DFT results

| crystal | space group | theory | formation energy from the elements [eV atom⁻¹] |
|---|---|---|---|
| SrAuZn2Sn | I4mm | AM05 | -0.4 |
| Ni2IrMgC | P4/mmm | AM05 | -0.1 |
| Cu3SrS3O | Pm | DFT (PBEsol) | -0.7 |
| Al4NiTi | Amm2 | SevenNet-l3i5 (machine-learned potential) | -0.4 |